Crystal; Symmetry; Method; Result
manganese ruthenium oxide MnRuO4; Cmmm; r2SCAN+U; volume 10.0 Å^3/atom
barium silver scandium sulfide BaAg2Sc2S5; P4/mmm; HSE; calculated band gap Eg 0.21 eV